Calculated properties

CH<sub>3</sub>CH(CH<sub>3</sub>)OH* → CH<sub>3</sub>CH(CH<sub>3</sub>)O* + H* on Mo(110) precovered with 2.7 CH<sub>2</sub>CHCH<sub>2</sub>/nm², 1.12 nm² surface supercell
functional: r²SCAN+rVV10//rev-vdW-DF2
remark: the same calculation in rev-vdW-DF2 missed its lab check on clean surfaces' barriers; the barrier may be too high, as the path starts above the reactants' lowest state
forward barrier E<sub>a</sub>,fwd, referenced to the adsorbed reactant: 0.53 eV
change in transition-state energy from the clean surface, with both energies relative to the gas: 0.60 eV

gallium nitride, Fe-on-Ga substitution complexed with a Li-on-Ga substitution (Fe<sub>Ga</sub>–Li<sub>Ga</sub>), charge -1, spin 3, about Cs symmetry, nucleus: Li with 3 N at 1.96 to 2.00 Å, part of the defect, 3.21 Å from the atom with the most spin
functional: HSE06
remark: a state with opposed spins is lower; not HSE06's ground state
⁷Li isotropic hyperfine coupling constant: -0.06 MHz
anisotropic ⁷Li hyperfine constant b (A∥ = a + 2b): -0.67 MHz
⁷Li quadrupole coupling constant (QCC): -0.35 MHz
nuclear quadrupole coupling asymmetry η: 0.10
Voronoi spin population of the atom: 0.034 electrons
atomic p spin population ρ<sub>p</sub> (PAW sphere): 0.003 electrons